Within TASK, NaGaO2 (#166) (remark: doubtful) is found to have a hole mass (harmonic mean over directions) of 1.369 m_e. RbKNaP (#186) was studied in vdW-DF2 (remark: doubtful: the gap is so narrow that the bands may be inverted), where its hole mass (harmonic mean over directions) equals 1.005 m_e. LiGaSTe (#9) was studied in DFT-PBEsol (remark: doubtful), where its hole mass (harmonic mean over directions) equals 0.478 m_e. PbGe2Br6 (#12) was studied in DFT (LDA) (remark: doubtful), where its hole mass (harmonic mean over directions) equals 1.242 m_e. Within DFT-r2SCAN, Cd2BiPS6 (Cmc21) is found to have a hole mass (harmonic mean over directions) of 0.888 m_e. HfGe2SiO8 (#59) was studied in DFT-r2SCAN, where its hole mass (harmonic mean over directions) equals 1.538 m_e and its median energy of the optical transitions equals 11.12 eV. Within DFT-PBEsol, La4SnPbO10 (#10) (uniaxial [010] strain of +4.5%) is found to have a hole mass (harmonic mean over directions) of 1.851 m_e, an energy relative to the unstrained cell of 17.76 meV/atom and a uniaxial stress, positive in tension of 9.192 GPa. MgCdSe2 (#115) was studied in MS0, where its hole mass (harmonic mean over directions) equals 0.461 m_e. C18H18Cl2N2O2 (#2) ((010) in-plane biaxial strain of -1%) was studied in r²SCAN+rVV10, where its hole mass (harmonic mean over directions) equals 2.918 m_e, its energy relative to the unstrained cell equals 0.111 meV/atom and its mean in-plane stress, positive in tension equals -0.236 GPa. Within rev-vdW-DF2, AgSc2AlO5 (P3m1) is found to have a hole mass (harmonic mean over directions) of 1.514 m_e and a median energy of the optical transitions of 6.285 eV. Within SCAN, MgCdZn4Te6 (#156) is found to have a hole mass (harmonic mean over directions) of 0.308 m_e. Within r²SCAN+D3(BJ), C8H20Cu2I2N4S4 (P-1) (at 2 GPa) (remark: doubtful) is found to have a hole mass (harmonic mean over directions) of 5.426 m_e. LiAlSnSe4 (I-4) was studied in DFT-PBEsol, where its hole mass (harmonic mean over directions) equals 0.413 m_e and its median energy of the optical transitions equals 4.816 eV. Within rev-vdW-DF2, Ge4Sb2S7 (R-3m) (-2% uniaxial strain along [1-100]) (remark: doubtful) is found to have a hole mass (harmonic mean over directions) of 0.203 m_e. Sn2PtS4Se2 (#12) was studied in SG4, where its hole mass (harmonic mean over directions) equals 0.455 m_e. Within rSCAN, HfSn3S7Se (#160) (remark: doubtful) is found to have a hole mass (harmonic mean over directions) of 1.171 m_e. Within DFT-r2SCAN, Mg3HgZnS5 (#160) is found to have a hole mass (harmonic mean over directions) of 0.540 m_e. RbBeP (#194) was studied in revTPSS, where its hole mass (harmonic mean over directions) equals 0.416 m_e. Within DFT-r2SCAN, Sn3Si2GeN8 (#8) (at a pressure of 5 GPa) is found to have a hole mass (harmonic mean over directions) of 0.708 m_e. Within DFT-HSE06, akimotoite (MgSiO3) (#148) (uniaxial [1-100] strain of -1.5%) (remark: doubtful) is found to have a hole mass (harmonic mean over directions) of 2.076 m_e. Within DFT-r2SCAN, LaAlPAs (#8) is found to have a hole mass (harmonic mean over directions) of 0.638 m_e and a median energy of the optical transitions of 3.612 eV. WMo3S7Te (#156) was studied in rev-vdW-DF2, where its hole mass (harmonic mean over directions) equals 1.277 m_e. Within r²SCAN+D3(BJ)-ATM, C11H15CuCl2N2O2 (#1) (in the unit cell of C11H15AuCl2N2O2) is found to have a hole mass (harmonic mean over directions) of 3.936 m_e. Within TPSS, WSO6 (Cmmm) (remark: doubtful) is found to have a hole mass (harmonic mean over directions) of 2.512 m_e.